Compound, Space group, Case, Functional, Remark, Result
amorphous SiO2 with 4.1 OH per nm², -, "band of the O-H stretch of hydrogen-bonded OH bonded to Si (the lower in wavenumber of 2 such; one mode per cell) at the reacting site after the step O-H* + SiMe3Cl → O-SiMe3* + HCl, 1.5 nm² cell", DFT-PBEsol, "not checked against measurements; one small patch, and a learned potential made the glass; the product may have lower forms", IR intensity per cell from the dynamic dipole normal to the surface 0.1 km/mol
2H-tungsten diselenide, P6_3/mmc, point defect Sc_W, DD-RSH-CAM, less sure for a partly filled d or f shell; this method missed its lab check, charge-state transition level (0/-) referenced to the VBM 0.42 eV; charge-state transition level (0/-) under the CBM 1.09 eV; charge-state transition level (-/2-) referenced to the VBM 0.86 eV; charge-state transition level (-/2-) under the CBM 0.65 eV
cyclo[CCHCHCHCH] adsorbed on Si-terminated C49-TiSi2(021) (axes a < c < b), -, -, rev-vdW-DF2, -, "shortest C-Si distance (adsorbate C, surface Si) 1.89 angstrom; shortest C-Ti distance (adsorbate C, surface Ti) 2.27 angstrom; maximum C–C bond distance in the adsorbate 1.56 angstrom; d_max(C-H) within the adsorbate 1.10 angstrom"
gas-phase DI process e⁻ + W(NH2)2 → 2e⁻ + W(NH2)⁺ + NH2, -, -, ωB97M-V//ωB97X-D3(BJ), not checked against measurements; a ground state's spin is unsure, thermochemical onset at 0 K 10.82 eV
gas-phase reaction TiPhCl3 → TiCl3 + Ph, -, -, PBE0-D3(BJ), -, "reactant Ti-C distance to the leaving group 2.015 angstrom; total bond order to the leaving ligand (Wiberg-Mayer analysis) 0.91; relaxed bond force constant k_relaxed for the bond that dissociates 229 N/m; Q_Bader(L), L = leaving ligand, reactant geometry -0.33 e; unrelaxed electronic dissociation energy 287 kJ/mol"
Ta3S2, Aem2, "r2SCAN structure, axes c < a < b", LAK, "its Fermi surface is small, so slight doping could change this greatly", G/A (ballistic) across (001) 0.0255 ×10¹⁵ S/m²; G/A (ballistic) across (100) 0.0244 ×10¹⁵ S/m²; G/A (ballistic) across (010) 0.00883 ×10¹⁵ S/m²; G/A (ballistic) across (110) 0.0226 ×10¹⁵ S/m²; G/A (ballistic) across (101) 0.0263 ×10¹⁵ S/m²; G/A (ballistic) across (011) 0.0246 ×10¹⁵ S/m²
tetragonal tin monoxide, -, "point defect Cl_O, with the pure elements as reservoirs", rev-vdW-DF2 with HSE06 band edges, an unsure finite-size correction; not converged with the cell's size; not checked against measurements, formation energy (EF = Eg/2) 3.36 eV; preferred defect charge q with the electron chemical potential at mid-gap 1 e
gas-phase dissociation SiH2(vinyl) → SiH(vinyl) + H, -, -, ωB97M-V//ωB97X-D3(BJ), not checked against measurements, bond cleavage energy at 0 K 2.70 eV
bare anatase TiO2(101) slab, -, "ordered monolayer of the amine C6H7N (R-NH2 → RNH2*, R = phenyl), 5.17 molecules per nm², 2 per cell", optB88-vdW on rev-vdW-DF2 geometries, not checked against measurements, "ΔE_rxn per molecule (vs uncoated surface + gas, negative if favourable) -1.24 eV"
amorphous InGaZnO4 (cooled at 3 K/ps), -, "Zn atom (bonded to 4 O and 1 H; to 4 O without the defect; 2.01 Å from the defect) at interstitial H (charge -1; as H on metal; nearest metals Ga at 1.6 Å, Zn at 2.0 Å, Zn at 2.4 Å, Ga at 3.1 Å and Zn at 3.1 Å)", DFT-r2SCAN, "not checked against measurements; a learned potential made the glass; usually not the lowest form at this charge; without the cell's charged background, about 0.2 eV higher per unit of positive charge; with the core hole its sign may differ", initial-state zinc 1s core-electron binding energy minus its mean value in the film without defects 0.17 eV; initial-state ΔBE(Zn 1s) vs. the same atom without the defect 0.06 eV
HfZrO4 (HZO), Pc, "point defect Al_Hf, polar orthorhombic phase, Hf and Zr in alternate (001) planes, charge 0, spin 1/2, about C1 symmetry, nucleus: O with 1 Al at 1.97 Å, 1 Zr at 2.40 Å and 1 Hf at 2.44 Å, with the most spin", DD-PBE0 on HSE06 geometries, "a lower, rearranged state exists", ¹⁷O A_iso -45.5 MHz; anisotropic part b of the ¹⁷O hyperfine interaction (A∥ = a_iso + 2b) -120 MHz; CQ(¹⁷O) -12.9 MHz; Voronoi spin population of the atom 0.799 electrons
CH3CHCH2 on Mo(111), -, -, RPBE//rev-vdW-DF2, the same calculation in rev-vdW-DF2 missed its lab check, energy of adsorption (negative = exothermic) -0.54 eV; E_form using CH4 gas and H2 gas as references 2.50 eV